Simulation summary

[HSE06] Mg3Ir2PdIn3 intermetallic, (10-10)-oriented slab, around 13 Å in thickness, indices relative to the ordered structure's axes, outermost In exchanged for Ga: DOS within ~0.2 eV of E_F = 0.309 states/eV per atom
[r²SCAN] DyNi2P2 (dysprosium nickel phosphide) (I4/mmm): DOS within ~0.2 eV of E_F = 1.027 states/eV per atom, spin polarization around the Fermi energy = -67.72 %, maximum site-projected spin moment = 4.822 Bohr magnetons
[r²SCAN] MgHf2Ir3 intermetallic (P4/mmm), (101)-oriented surface, film 15.0 angstroms in thickness: DOS within ~0.2 eV of E_F = 0.392 states/eV per atom
[rev-vdW-DF2] InAu2Sb (P4/mmm), (110) surface, 8.4 Å film (remark: doubtful): DOS within ~0.2 eV of E_F = 0.370 states/eV per atom
[r2SCAN+SOC] ZrAuGa intermetallic (P-6m2), (11-20)-oriented surface, film 6.5 angstroms in thickness: DOS within ~0.2 eV of E_F = 0.734 states/eV per atom
[GGA-PBEsol] V2Ru2Ga intermetallic (Cmcm), (110)-oriented surface, film 11.9 angstroms in thickness: DOS within ~0.2 eV of E_F = 0.748 states/eV per atom
[WC] Ca3Zn2Ga intermetallic (P-3m1), (10-10)-oriented surface, film 13.3 angstroms in thickness: DOS within ~0.2 eV of E_F = 0.715 states/eV per atom
[GGA-PBEsol] Ti3Ru2 intermetallic (P4/mmm), (101)-oriented surface, film 6.0 angstroms in thickness: DOS within ~0.2 eV of E_F = 0.982 states/eV per atom
[HSE03+SOC] MgLaAgIn (F-43m), (110) surface, 5.1 Å film: DOS within ~0.2 eV of E_F = 0.930 states/eV per atom
[optB88-vdW] YFe2Ge2 (yttrium iron germanide) (I4/mmm): DOS within ~0.2 eV of E_F = 0.963 states/eV per atom, spin polarization around the Fermi energy = -49.21 %, maximum site-projected spin moment = 0.548 Bohr magnetons
[r²SCAN] TiVAs (titanium vanadium arsenide) (P4/nmm), (100)-oriented surface, film 5.3 angstroms in thickness: DOS within ~0.2 eV of E_F = 0.807 states/eV per atom
[GGA-PBEsol] TaNbSn intermetallic (I4mm): DOS within ~0.2 eV of E_F = 0.482 states/eV per atom, Fermi-surface average of v_F = 4.592 10⁵ m/s, Hill-averaged shear modulus G_H = 88.44 GPa, Hill-averaged Young's modulus = 226.5 GPa, second-order elastic constant C11 = 257.0 GPa, second-order elastic constant C12 = 139.2 GPa
[r2SCAN+rVV10] SrLaAu3 intermetallic (Cmcm), (001)-oriented surface, film 6.9 angstroms in thickness: DOS within ~0.2 eV of E_F = 0.732 states/eV per atom
[optPBE-vdW] In4AlAs3Sb2 (R3m): DOS within ~0.2 eV of E_F = 0.041 states/eV per atom
[r2SCAN-L] Rh4NiIn5 (P4/mmm), (101) surface, 9.2 Å film: DOS within ~0.2 eV of E_F = 0.638 states/eV per atom
[BEEF-vdW] CuSn2 intermetallic (Fm-3m), (110)-oriented surface, film 11.3 angstroms in thickness (remark: doubtful): DOS within ~0.2 eV of E_F = 0.519 states/eV per atom
[GGA-PBEsol] Y4PdCu2Zn intermetallic, (11-20)-oriented slab, ≈7-Å-thick layer, film plane {110} in the underlying cubic frame, outermost Cu exchanged for Ag: DOS within ~0.2 eV of E_F = 0.883 states/eV per atom
[LDA] VNi2Al (Fm-3m), (110) surface, 10.1 Å film: DOS within ~0.2 eV of E_F = 1.012 states/eV per atom
[GGA-PBEsol] Pd4AgSn intermetallic (C2/m): DOS within ~0.2 eV of E_F = 0.419 states/eV per atom, Hill-averaged shear modulus G_H = 45.99 GPa, Hill-averaged Young's modulus = 126.6 GPa, ν_H = 0.376, longitudinal sound velocity v_l (polycrystalline) = 4.482 km s⁻¹, isotropic aggregate V_S = 1.996 km s⁻¹
[r²SCAN] Ti4MoIr5 intermetallic (P4/mmm), (110)-oriented surface, film 6.1 angstroms in thickness: DOS within ~0.2 eV of E_F = 0.863 states/eV per atom
[BEEF-vdW] HfZrTa2Si2 (hafnium zirconium tantalum silicide) (I4mm): DOS within ~0.2 eV of E_F = 0.489 states/eV per atom
[GGA-PBEsol] Au4Cu4Ge (gold copper germanide) (I4/mmm), (001)-oriented surface, film 3.8 angstroms in thickness (remark: doubtful): DOS within ~0.2 eV of E_F = 0.417 states/eV per atom
[SG4] HfAg3 intermetallic (P4/nmm): DOS within ~0.2 eV of E_F = 0.364 states/eV per atom
[r²SCAN] CrIr2 intermetallic (Cmcm), (001)-oriented surface, film 8.5 angstroms in thickness: DOS within ~0.2 eV of E_F = 1.093 states/eV per atom